{"formula": "rhombohedral ZnPtAs2", "sg": "R3m", "case": "(11-20) surface, 8.0-Å-thick slab", "xc": "DFT-PBE", "remark": "doubtful: it includes the strain energy of another functional's geometry", "specific surface energy [J/m²]": 0.00}
{"formula": "rhombohedral CsRbSBr3I3", "sg": "R3m", "xc": "DFT-PBEsol", "D_calc [g/cm3]": 4.533, "average nearest-neighbor distance [angstrom]": 2.863, "cell length a [angstrom]": 7.737, "unit cell dimension c [angstrom]": 18.46, "average bond length from Cs to its 12 closest atoms [angstrom]": 3.838, "average bond length from Rb to its 12 closest atoms [angstrom]": 3.837}
{"formula": "ferroelectric lithium niobate", "case": "(11-20) surface, 10.4-Å-thick slab", "xc": "DFT-PBE", "average nearest-neighbor distance [angstrom]": 1.884, "z_max − z_min of the slab's atomic positions [angstrom]": 9.796, "shortest interatomic distance d_min [angstrom]": 1.777}
{"formula": "trigonal TaWS2Se2", "sg": "P3m1", "xc": "PBE+D3(BJ)", "mean density of states in a window of roughly ±0.4 eV centred on EF [states/eV per atom]": 0.349}
{"formula": "hexagonal LiTlGe", "sg": "P63mc", "case": "(10-10) surface, 3.9-Å-thick slab", "xc": "DFT-PBEsol", "mean density of states in a window of roughly ±0.2 eV centred on EF [states/eV per atom]": 0.546}
{"formula": "tetragonal NiRu", "sg": "P4/mmm", "xc": "SevenNet-l3i5 (machine-learned potential)", "mean atomic volume [Å3/atom]": 12.3}
{"formula": "WIrO4", "sg": "Cmmm", "xc": "DFT-PBEsol", "lowest Γ-point phonon frequency excluding acoustic modes (imaginary reported as negative) [cm⁻¹]": 114.0}
{"formula": "monoclinic TaVO5", "sg": "P21/m", "case": "(010) surface, 3.7-Å-thick slab", "xc": "DFT-PBEsol", "specific surface energy [J/m²]": 0.52}